Within PBEsol, the (1 0 0) CaAu₂Si₂ surface (space group I4/mmm, tetragonal) (d_slab = 10.8 Å) is found to have a surface energy σ of 1.05 J/m^2.
Within r2SCAN, the (1 0 0) TlInSe surface (space group C2/m, monoclinic) (d_slab = 10.8 Å) is found to have a surface energy σ of 0.20 J/m^2.
the (1 0 0) KEuPdO₃ surface (space group C2/m, monoclinic) (d_slab = 18.9 Å) was studied in HISS (remark: doubtful: it includes the strain energy of another functional's geometry), where its surface energy σ equals 0.71 J/m^2.
Within SevenNet-l3i5 (machine-learned potential), the (1 1 0) YMn₄Si₂ surface (space group Cmmm, orthorhombic) (d_slab = 14.7 Å) is found to have a surface energy σ of 1.94 J/m^2.
the (101̄0) Ag₂V₃S₆Te surface (space group P6̄2m, hexagonal) (d_slab = 4.7 Å) was studied in SevenNet-0 (machine-learned potential), where its surface energy σ equals 0.67 J/m^2.
the (0 1 0) Pb₂Cd₂S₃Te surface (space group Cm, monoclinic) (d_slab = 6.1 Å) was studied in PBEsol (remark: doubtful: the cells may differ in a second way, such as a distortion that only some of them made, so their differences needn't come from the stated change), where its surface energy σ equals 0.33 J/m^2.
the (112̄0) PtPd₃ surface (space group P6̄m2, hexagonal) (d_slab = 4.1 Å) was studied in SevenNet-0 (machine-learned potential), where its surface energy σ equals 1.60 J/m^2.
Within r2SCAN, the (1 0 0) MgLa₂ surface (space group Cmcm, orthorhombic) (d_slab = 7.6 Å) is found to have a surface energy σ of 0.82 J/m^2.
The (100) surface of BaSr2Pd2 (space group Cmc21) (4.5 Å film) was studied in SevenNet-0 (machine-learned potential), where its surface energy σ equals 0.28 J/m^2.
the (1 0 0) V₅Pd surface (space group C2/m, monoclinic) (d_slab = 13.3 Å) was studied in SevenNet-l3i5 (machine-learned potential), where its surface energy σ equals 2.92 J/m^2.
Within WC, the (0 1 0) CrPd₂Au₆ surface (space group C2/m, monoclinic) (d_slab = 4.0 Å) (remark: not the ground state; doubtful: it includes the strain energy of another functional's geometry) is found to have a surface energy σ of 1.70 J/m^2.
the (1 1 0) ordered Sr₂.₅Ca₀.₅Zn₂ surface (space group P4/mmm, tetragonal) (d_slab = 8.2 Å) was studied in r²SCAN+D3(BJ)-ATM, where its surface energy σ equals 0.64 J/m^2.
Within MACE-MPA-0 (machine-learned potential), the (112̄0) Na₂ScO₆I surface (space group R3̄, rhombohedral) (d_slab = 8.2 Å) is found to have a surface energy σ of 1.15 J/m^2.
Within PET-OMat-S (machine-learned potential), the (1 1 0) HfPd₅In₄ surface (space group P4/mmm, tetragonal) (d_slab = 9.4 Å) is found to have a surface energy σ of 0.86 J/m^2.
The (010) surface of Pb4SnS4Se (space group Imm2) (11.8 Å film) was studied in HSE06, where its surface energy σ equals 0.06 J/m^2.
the (1 0 0) Co₂PdNi surface (space group I4̄m2, tetragonal) (d_slab = 7.3 Å) was studied in BLYP (remark: doubtful: it includes the strain energy of another functional's geometry), where its surface energy σ equals 1.59 J/m^2.
Within HSE06, the (010) surface of SrMgAgAl2 (space group Imm2) (6.8 Å film) (remark: doubtful: it includes the strain energy of another functional's geometry) is found to have a surface energy σ of 0.88 J/m^2.
Within HSE06, the (1 0 0) Ca₂MgNi₂ surface (space group Immm, orthorhombic) (d_slab = 12.4 Å) (remark: doubtful: it includes the strain energy of another functional's geometry) is found to have a surface energy σ of 0.89 J/m^2.
the (0 0 1) EuPtGe surface (space group P2₁3, cubic) (d_slab = 12.9 Å) was studied in PBEsol, where its surface energy σ equals 1.22 J/m^2.
Within r²SCAN+rVV10, the (112̄0) ordered ScTe₀.₅S₀.₅ surface (space group R3m, rhombohedral) (d_slab = 7.5 Å) (remark: doubtful: it includes the strain energy of another functional's geometry) is found to have a surface energy σ of 1.14 J/m^2.
the (1 0 0) Ca₄GeS₅ surface (space group I4, tetragonal) (d_slab = 13.3 Å) was studied in PET-OMat-S (machine-learned potential), where its surface energy σ equals 0.50 J/m^2.
the (112̄0) YTlSeTe surface (space group P6̄m2, hexagonal) (d_slab = 8.4 Å) was studied in PET-OMAD-S (machine-learned potential), where its surface energy σ equals 0.50 J/m^2.
the (1 1 0) Cu₂SnSSe₂ surface (space group Cmc2₁, orthorhombic) (d_slab = 17.6 Å) was studied in HISS (remark: doubtful: it includes the strain energy of another functional's geometry), where its surface energy σ equals 0.43 J/m^2.
The (100) surface of Zn7Al (space group I4/mmm) (5.8 Å film) was studied in HSE06 (remark: doubtful: it includes the strain energy of another functional's geometry), where its surface energy σ equals 0.93 J/m^2.
Within optPBE-vdW, the (001) surface of V7W2Mo2 (space group C2/m) (5.7 Å film) (remark: doubtful: it includes the strain energy of another functional's geometry) is found to have a surface energy σ of 2.98 J/m^2.
the (1 1 0) YHfIr₂ surface (space group P4/mmm, tetragonal) (d_slab = 9.1 Å) was studied in vdW-DF2, where its surface energy σ equals 1.20 J/m^2.
the (101̄0) Sc₃Pt₂Sn₃ surface (space group P6̄2m, hexagonal) (d_slab = 12.8 Å) was studied in PET-OMat-S (machine-learned potential), where its surface energy σ equals 1.26 J/m^2.
Within N12, the (100) surface of Y6SiTe3S2 (space group C2/m) (10.0 Å film) (remark: doubtful: it includes the strain energy of another functional's geometry) is found to have a surface energy σ of 1.21 J/m^2.
the (0 1 0) Zr₂PtGe surface (space group P2₁/m, monoclinic) (d_slab = 5.9 Å) was studied in PET-OMat-S (machine-learned potential), where its surface energy σ equals 1.64 J/m^2.
Within r2SCAN, the (0 0 1) TlI₃ surface (space group Pnma, orthorhombic) (d_slab = 4.8 Å) is found to have a surface energy σ of 0.08 J/m^2.
The (110) surface of AgZn4 (space group I4/m) (8.7 Å film) was studied in LDA (remark: doubtful: it includes the strain energy of another functional's geometry), where its surface energy σ equals 1.21 J/m^2.
Within HSE06, the (1 1 0) KAuC₂ surface (space group P4/mmm, tetragonal) (d_slab = 9.0 Å) is found to have a surface energy σ of 0.14 J/m^2.